Li4SiCPN3 (Amm2) by r2SCAN (remark: doubtful: it includes the strain energy of another functional's geometry) → energy of mixing from Li4C2PN3 and Li4Si2PN3 in the Amm2 structure 27.15 meV/atom